the reaction Ru(C2H5)Cp(CO)2* → Ru(cyclo[CCHCHCHCH])(C2H5)(CO)2* + H* on Ru(0001) precovered with 7.5 CO per nm², 1.59 nm² cell by r2SCAN+rVV10//rev-vdW-DF2 (remark: the same calculation in rev-vdW-DF2 missed its lab check on clean surfaces' barriers) => activation barrier from the adsorbed reactant 0.45 eV, energy of the transition state relative to the gas-phase reactant -2.47 eV, energy of the transition state less that on the clean surface, both relative to the gas 0.69 eV
loss of one H atom from adsorbed HCOOH to the Mo(110) surface, leaving COOH* and H*, at an oxygen precoverage of 6.2 atoms per nm², 1.12 nm² cell by rev-vdW-DF2 (remark: this method missed its lab check on clean surfaces' barriers; the barrier may be too high, as the path starts above the reactants' lowest state; the layer rearranges into a higher form than its reference, and a lower one may exist) => activation barrier from the adsorbed reactant 0.45 eV
isomerization of adsorbed cyclo[C(CF$_{3}$)CHC(CF$_{3}$)OSiHO] to adsorbed SiHOC(CF$_{3}$)(CHC(CF$_{3}$)(O)) on the (111) facet of Ir by rev-vdW-DF2 (remark: this method missed its lab check) => activation barrier from the adsorbed reactant 0.73 eV
Rh(111) surface step (CH$_{3}$)$_{3}$CNH$_{2}$(a) → CH$_{3}$C(CH$_{2}$)(CH$_{3}$)NH$_{2}$(a) + H(a) (1.9 MeCp/nm² preadsorbed), 1.57 nm² cell by r2SCAN+rVV10//rev-vdW-DF2 (remark: the same calculation in rev-vdW-DF2 missed its lab check on clean surfaces' barriers; the slab's lower magnetic state isn't used) => activation barrier from the adsorbed reactant 0.78 eV
the reaction Cu(P(CH3)3)(acac)* → Cu(P(CH3)3)* + acac* on Al-terminated θ-CuAl2(001) precovered with 8.2 O per nm², 1.83 nm² cell, acac: acetylacetonate by rev-vdW-DF2 (remark: this method missed its lab check on clean surfaces' barriers; the surface itself rearranges; the layer rearranges into a lower form than its reference; it may split as it lands; the layer has a lower arrangement that the search missed; the saddle has no imaginary mode on a rigid slab; counts from the reactant's rearranged layer; the search may have missed a lower arrangement of the layer; the saddle is mainly another motion than the bond's breaking) => activation barrier from the adsorbed reactant 0.09 eV
the reaction CH3N(CH3)CH2CHN(CH3)CH3* → CH3N(CH3)CHCH2* + N(CH3)2* on Ni/Si-terminated NiSi(010) (axes b < a < c) by RPBE//rev-vdW-DF2 => activation barrier from the adsorbed reactant 1.27 eV
the reaction Al(N(CH3)2)(Cp)* → Al(Cp)* + N(CH3)2* on Al-terminated NiAl(100) by optB88-vdW//rev-vdW-DF2 (remark: the same calculation in rev-vdW-DF2 missed its lab check; an adsorbate's ring lies on the surface, and has nearly left its metal) => activation barrier from the adsorbed reactant 1.11 eV